[r²SCAN] cadmium telluride (CdTe) [F-43m, no. 216], in shear on (001) along [100], other stresses relaxed (remark: this method missed its lab check): ideal shear strength (first peak of the true stress) = 5.06 GPa, ratio of the ideal strength to the shear modulus = 0.253
[HSE06 on r²SCAN geometries] germanium telluride (GeTe) [R3m, no. 160], polar rhombohedral structure, in shear on (11-20) along [-1101], other stresses relaxed (remark: the same calculation in r2SCAN missed its lab check; a rough estimate, from a coarse k-mesh; the structure may change to another form before the highest stress): ideal shear strength (estimated at r2SCAN's peak strain) = 2.98 GPa
[PBEsol] gallium nitride (GaN) [P6_3mc, no. 186], ordered alloy with Sc substituting for 1 of 6 Ga atoms, wurtzite structure, neutral Ga5ScN6 cell of symmetry P31m, in shear on (10-10) along [-12-10], other stresses relaxed (remark: not checked against measurements; earlier instabilities weren't tested): ideal shear strength (first peak of the true stress) = 13.4 GPa, engineering shear strain at the peak stress = 24.5 %, change in the ideal shear strength from the pure host's = -30.1 %
[PBEsol] InSb [F-43m], in shear on (111) along [-1-12], other stresses relaxed (remark: the same calculation in r2SCAN missed its lab check): ideal shear strength (first peak of the true stress) = 4.01 GPa
[RPBE] indium phosphide (InP) [F-43m, no. 216], ordered alloy with Mg substituting for 1 of 8 In atoms, neutral In7MgP8 cell of symmetry F-43m, in shear on (111) along [11-2], other stresses relaxed (remark: not checked against measurements; earlier instabilities weren't tested): ideal shear strength (first peak of the true stress) = 3.73 GPa, engineering shear strain at the peak stress = 36.8 %, change in the ideal shear strength from the pure host's = -15.5 %
[HSE06 on r²SCAN geometries] germanium (Ge) [Fd-3m, no. 227], ordered alloy with B substituting for 1 of 16 Ge atoms, neutral Ge15B cell of symmetry F-43m, in shear on (111) along [11-2], other stresses relaxed (remark: not checked against measurements; a rough estimate, from a coarse k-mesh; earlier instabilities weren't tested): ideal shear strength (estimated at r2SCAN's peak strain) = 6.72 GPa
[PBEsol] gallium antimonide (GaSb) [F-43m, no. 216], in shear on (111) along [11-2], other stresses relaxed (remark: the same calculation in r2SCAN missed its lab check): ideal shear strength (first peak of the true stress) = 3.19 GPa
[optB88-vdW] boron nitride (BN) [P6_3/mmc, no. 194], layered hexagonal structure, in shear on (10-10) along [-12-10], other stresses relaxed (remark: the same calculation in r2SCAN+rVV10 missed its lab check; in r2SCAN+rVV10 an instability sets in before the peak): ideal shear strength (first peak of the true stress) = 89.2 GPa
[r²SCAN] Ru [Fm-3m], in shear on (001) along [110], other stresses relaxed (remark: this method missed its lab check; in r2SCAN an instability sets in before the peak): ideal shear strength (first peak of the true stress) = 36.8 GPa, ratio of the ideal strength to the shear modulus = 0.144
[RPBE] rhenium (Re) [P6_3/mmc, no. 194], in shear on (0001) along [2-1-10], other stresses relaxed (remark: the same calculation in r2SCAN missed its lab check; in r2SCAN the structure is unstable, or nearly so, even before it's strained; earlier instabilities weren't tested): ideal shear strength (first peak of the true stress) = 16.2 GPa
[r²SCAN] pentamolybdenum trisilicide (Mo5Si3) [I4/mcm, no. 140], W5Si3-type structure, in shear on (010) along [001], other stresses relaxed (remark: this method missed its lab check): ideal shear strength (first peak of the true stress) = 17.3 GPa, ratio of the ideal strength to the shear modulus = 0.151
[r²SCAN] nickel trialuminide (NiAl3) [Pnma, no. 62], cementite-type structure, axes c < a < b, in shear on (110) along [001], other stresses relaxed (remark: this method missed its lab check; the crystal gives way abruptly): ideal shear strength (first peak of the true stress) = 8.27 GPa
[RPBE] boron arsenide (BAs) [F-43m, no. 216], in shear on (110) along [001], other stresses relaxed (remark: the same calculation in r2SCAN missed its lab check): ideal shear strength (first peak of the true stress) = 26.3 GPa
[r²SCAN] cadmium sulfide (CdS) [P6_3mc, no. 186], wurtzite structure, in shear on (0001) along [2-1-10], other stresses relaxed (remark: this method missed its lab check): ideal shear strength (first peak of the true stress) = 2.71 GPa, ratio of the ideal strength to the shear modulus = 0.182
[RPBE] scandium trialuminide (Al3Sc) [Pm-3m, no. 221], L12 structure, in shear on (110) along [001], other stresses relaxed (remark: the same calculation in r2SCAN missed its lab check; in r2SCAN an instability sets in before the peak): ideal shear strength (first peak of the true stress) = 14.7 GPa